CdBe$_{2}$HgTe$_{4}$ [I$\bar{4}$2m]
functional: GGA-PBEsol
incompressibility: 50 GPa

Heusler ZrNi$_{2}$Ga
functional: r2SCAN+SOC
DOS near E$_{F}$ (about ±0.2 eV): 0.762 states/eV per atom
average band velocity magnitude at E$_{F}$: 3.292 10⁵ m/s

HfNi$_{4}$Au [F$\bar{4}$3m], palladium-for-nickel substitution, 1 in 16
functional: r2SCAN+rVV10
substitution energy: 0.1 eV

GaAl$_{6}$P$_{7}$ [R3], neutral copper at an interstitial site, 28-atom cell, from the pure elements
functional: r²SCAN
ΔE$_{f}$: 2.2 eV

Zr$_{2}$TiS$_{6}$, ultrathin sheet
functional: HISS
CBM depth below vacuum: 5.3 eV

D019 Fe3Ge [P63/mmc], (10-11) surface, 12.0 Å film
functional: GGA-PBEsol
DOS near E$_{F}$ (about ±0.2 eV): 0.843 states/eV per atom
DOS spin polarization near E$_{F}$: -25.28 %
largest local spin magnetic moment μ$_{spin}$: 2.453 μ_B

Bi$_{2}$Sb$_{2}$S$_{3}$Se$_{3}$ [Pmc2$_{1}$], ultrathin sheet, 1 layer
functional: r2SCAN+D3(BJ)
formation energy: -0.3 eV atom⁻¹

RbKCd$_{2}$As$_{2}$ [P$\bar{3}$m1]
functional: CAM-B3LYP
calculated energy gap: 2.7 eV

Bi$_{2}$In$_{3}$SbTe$_{9}$, neutral bismuth vacancy defect in a sheet, 30-atom cell
functional: HSE
calculated largest spacing between adjacent energy levels near the Fermi level: 0.386 eV
calculated HOMO-LUMO energy gap ΔE$_{HL}$: 0.000 eV

Bi$_{3}$O$_{4}$Br [P4/mmm], lead-for-bismuth substitution (8-fold site), 1 in 12
functional: GW (G₀W₀@HSE06)
remark: doubtful
calculated largest spacing between adjacent energy levels near the Fermi level: 1.427 eV

NiCo$_{2}$Se$_{4}$ [I4$_{1}$/amd], antimony-for-selenium substitution, 1 in 16
functional: r²SCAN
DOS near E$_{F}$ (about ±0.4 eV): 0.548 states/eV per atom

cubic strontium titanate, silicon-for-titanium substitution, 1 in 8
functional: HSE03
calculated largest spacing between adjacent energy levels near the Fermi level: 3.042 eV
calculated HOMO-LUMO energy gap ΔE$_{HL}$: 3.042 eV
experiment: undoped SrTiO3 (cubic perovskite, Pm-3m): band gap = 3.25 eV

Mn$_{2}$FeGe(110) surface [F$\bar{4}$3m], 6.0 Å film
functional: r²SCAN
remark: doubtful
surface energy σ: 1.3 J/m2

ScCoFeGe$_{2}$(100) surface [I$\bar{4}$m2], 7.7 Å film
functional: EV93
calculated energy gap: 0.0 eV

BaMgAuSiGe [C222$_{1}$]
functional: PET-MAD-S 1.6 (machine-learned potential)
formation energy: -0.6 eV atom⁻¹

Fe$_{2}$Ir$_{4}$GaAl [P4/mmm]
functional: r²SCAN
DOS near E$_{F}$ (about ±0.4 eV): 0.605 states/eV per atom
DOS spin polarization near E$_{F}$: -57.78 %
largest local spin magnetic moment μ$_{spin}$: 3.432 μ_B